r2SCAN+U run on AlF5Mn [C2/c] finished: slope of ln(magnetic moment) vs. ln(volume) = 0.01, inverse volume compressibility = 74.5 GPa
DFT (r2SCAN) run on Al2CoIr2Ti2V [P-4m2] finished: slope of ln(magnetic moment) vs. ln(volume) = 0.64, inverse volume compressibility = 200 GPa
DFT (r2SCAN) run on GaGeLaMg2 [I4mm] finished: slope of ln(magnetic moment) vs. ln(volume) = 3.08, inverse volume compressibility = 61.3 GPa
DFT (r2SCAN) run on Pd12PtAu3 [P4/mmm] finished: slope of ln(magnetic moment) vs. ln(volume) = 2.23, inverse volume compressibility = 180 GPa
DFT (r2SCAN) run on CCoTi [P-62m] finished: slope of ln(magnetic moment) vs. ln(volume) = 1.52, inverse volume compressibility = 274 GPa
DFT (r2SCAN) run on Fe2PtRh [P4/mmm] finished: slope of ln(magnetic moment) vs. ln(volume) = 0.47, inverse volume compressibility = 214 GPa
r2SCAN+U run on Fe7MnO24Sr8 [Pm-3m] finished: slope of ln(magnetic moment) vs. ln(volume) = 0.34, inverse volume compressibility = 163 GPa
DFT (r2SCAN) run on CoPZr2 [Amm2] finished: slope of ln(magnetic moment) vs. ln(volume) = 2.52, inverse volume compressibility = 147 GPa